Calculations on a Li<sub>Mn</sub> center in orthorhombic AlMnF<sub>5</sub> (Cmcm, orthorhombic) (1 out of 6) with DFT-PBEsol yield a substitution energy E<sub>sub</sub> of -1.69 eV.
Calculations on vanadium on the Mn site in cubic Mn<sub>4</sub>HfSc (F-43m, cubic) (1 out of 16) with DFT (r2SCAN) (remark: doubtful: it includes the strain energy of another functional's geometry) yield a substitution energy E<sub>sub</sub> of -1.53 eV.
With r2SCAN+SOC, we obtain for a Sc<sub>Zr</sub> center in tetragonal Ga<sub>4</sub>V<sub>2</sub>Zr (I4/mmm, tetragonal) (1 out of 4) (remark: doubtful: it includes the strain energy of another functional's geometry) a substitution energy E<sub>sub</sub> of -0.06 eV.
With DFT (LDA), we obtain for a Cu<sub>Ag</sub> center in monoclinic SnHgAg<sub>2</sub>Se<sub>2</sub>Te<sub>2</sub> (C2, monoclinic) (1 out of 8) (remark: doubtful: it includes the strain energy of another functional's geometry) a substitution energy E<sub>sub</sub> of -0.20 eV.
Calculations on an Y<sub>Hf</sub> center in tetragonal AlHf<sub>4</sub>P (P4/mcc, tetragonal) (1 out of 16) with r2SCAN+rVV10 (remark: doubtful: it includes the strain energy of another functional's geometry) yield a substitution energy E<sub>sub</sub> of 0.87 eV.
Calculations on Re substituting for Ta in CsB2TaO6 (Pmn21) (1 in 4) with DFT (r2SCAN) (remark: doubtful) yield a substitution energy E<sub>sub</sub> of 6.13 eV.
Calculations on a Cr<sub>Ti</sub> center in tetragonal lead titanate (P4mm, tetragonal) (1 out of 8) with DFT (r2SCAN) (remark: doubtful) yield a substitution energy E<sub>sub</sub> of 4.26 eV.
With hybrid DFT (HSE06), we obtain for a P<sub>Se</sub> center in tetragonal Zn<sub>4</sub>Zr<sub>3</sub>Se (I4/mcm, tetragonal) (1 out of 4) a substitution energy E<sub>sub</sub> of -0.41 eV.